When Mg substituting for W (MgW) in WO3 in P-421m (sublattice concentration 1/8) is calculated with PBEsol (remark: doubtful: the cell isn't fully relaxed), the total magnetization of the cell is 2.01 μ_B and the largest local spin magnetic moment μ_spin is 1.030 μ_B.

We ran HISS on O substituting for F (OF) in SrMoF6 in R-3 (O doping level: 16.7%) and found that its total magnetization of the cell is 1 μ_B and its largest local spin magnetic moment μ_spin is 0.539 μ_B.

When P substituting for Mg (PMg) in B1 MgSe (sublattice concentration 1/16) is calculated with TPSS, the total magnetization of the cell is 0.997 μ_B and the largest local spin magnetic moment μ_spin is 0.330 μ_B.

We ran BEEF-vdW on a neutral Ba monovacancy (VBa) in BaCuCrTe3 in P21/m (24 atoms/cell) (remark: doubtful: the moment doesn't fit the electron count, so bands are partly filled on this k-mesh) and found that its total magnetization of the cell is 10.99 μ_B and its largest local spin magnetic moment μ_spin is 3.176 μ_B.

When a neutral Cr-on-Fe antisite (CrFe) in CrRuFeGe in R3m (32 atoms/cell) is calculated with r²SCAN (remark: doubtful: the moment doesn't fit the electron count, so bands are partly filled on this k-mesh), the total magnetization of the cell is 1.778 μ_B and the largest local spin magnetic moment μ_spin is 2.751 μ_B.

We ran r²SCAN on a neutral Ba monovacancy (VBa) in Ba2CN2I2 in C2/m (28 atoms/cell) and found that its total magnetization of the cell is 2 μ_B and its largest local spin magnetic moment μ_spin is 0.395 μ_B.

When Ge substituting for Nb in ScNbO4 in Pnc2 (1 in 8) is calculated with PBEsol, the total magnetization of the cell is 1 μ_B and the largest local spin magnetic moment μ_spin is 0.181 μ_B.

We ran r²SCAN on a neutral Ga-on-Cr antisite in MgCrGaS4 in Imma (28-atom cell) and found that its total magnetization of the cell is 9 μ_B and its largest local spin magnetic moment μ_spin is 2.885 μ_B.

We ran r2SCAN-L on Re substituting for In (ReIn) in delafossite CuInO2 (sublattice concentration 1/7) (remark: doubtful: the moment doesn't fit the electron count, so bands are partly filled on this k-mesh) and found that its total magnetization of the cell is 2.889 μ_B and its largest local spin magnetic moment μ_spin is 2.270 μ_B.

When a neutral As monovacancy (VAs) (site 4 of 4) in Ga2AlAs2Sb in Pm (24 atoms/cell) is calculated with optPBE-vdW (remark: doubtful), the total magnetization of the cell is 0.216 μ_B and the largest local spin magnetic moment μ_spin is 0.011 μ_B.

We ran LDA on Cd substituting for In (CdIn) in LaAgInGa in F-43m (Cd doping level: 25%) (remark: doubtful) and found that its total magnetization of the cell is 0.001 μ_B and its largest local spin magnetic moment μ_spin is 0.000 μ_B.

We ran PBEsol on Li substituting for Hg (LiHg) in HgZn3S3Te in Cm (sublattice concentration 1/4) (remark: doubtful) and found that its total magnetization of the cell is 0.111 μ_B and its largest local spin magnetic moment μ_spin is 0.031 μ_B.